## hydrogenated amorphous SiCN with 39 atomic percent hydrogen (simulated as Si₃₆N₂₂C₂₈H₅₄), reaction Si-H + HF → Si-F + H2 of one molecule with one Si-H bond, at one 1.49 Å bond picked as typical, with the attacked Si bonded to 1 H and 3 C, and the leaving H to 1 Si, before the molecule comes
r2SCAN+rVV10 results
remark: the glass is a bond-switching model
Bader charge of the attacked Si: 2.74 e
Bader charge of the leaving H: -0.67 e

## porous organosilicate glass (SiCOH) with two methyl groups to three Si (modelled as Si27C18O45H54), reaction Si-CH3 + HF → Si-F + CH4 of one molecule with one Si-CH3 bond, at one 1.84 Å bond picked for a low product, with the attacked Si bonded to 3 O and 1 C, and the leaving C to 3 H and 1 Si at angles of 109°, 111° and 113° to the bond, at the transition state
r2SCAN+rVV10 results
remark: the glass is a bond-switching model
Bader charge of the attacked Si: 3.19 e
Bader charge of the leaving C: -0.70 e
Bader charge of the molecule's F: -0.80 e
Bader charge of the transferred H: 0.44 e

## a-SiC:H (42 at.% H, Si₄₀C₄₄H₆₀), reaction Si-C + NH3 → Si-NH2 + H-C of one molecule with one Si-C bond, at one 1.9 Å bond picked as typical, with the attacked Si bonded to 4 C, and the leaving C to 2 H and 2 Si at angles of 106°, 108° and 109° to the bond, with the molecule beside it, before it reacts
r2SCAN+rVV10 results
remark: the glass is a bond-switching model
Bader charge of the attacked Si: 2.76 e
Bader charge of the leaving C: -1.38 e
Bader charge of the molecule's N: -1.19 e
Bader charge of the transferred H: 0.40 e

## organosilicate glass (SiCOH) with CH2 as a quarter of its bridges (modelled as Si32C16O48H32), reaction Si-C + HF → Si-F + H-C of one molecule with one Si-C bond, at one 1.85 Å bond picked as typical, with the attacked Si bonded to 2 O and 2 C, and the leaving C to 2 H and 2 Si at angles of 105°, 109° and 118° to the bond, before the molecule comes
r2SCAN+rVV10 results
remark: the glass is a bond-switching model
Bader charge of the attacked Si: 3.05 e
Bader charge of the leaving C: -1.41 e

## amorphous SiO2, reaction Si-O + NH3 → Si-NH2 + H-O of one molecule with one Si-O bond, at one 1.63 Å bond picked as typical, with the attacked Si bonded to 4 O, and the leaving O to 2 Si at an angle of 126° to the bond, at the transition state
r2SCAN+rVV10 results
remark: a learned potential made the glass
Bader charge of the attacked Si: 3.21 e
Bader charge of the leaving O: -1.54 e
Bader charge of the molecule's N: -1.54 e
Bader charge of the transferred H: 0.58 e